Computed values

Ni6ErYSi4 (P6/mmm, #191) by DFT (r2SCAN) (remark: not the ground state; doubtful) -> energy of mixing from YNi3Si2 and ErNi3Si2 in the P6/mmm structure 0.529 meV/atom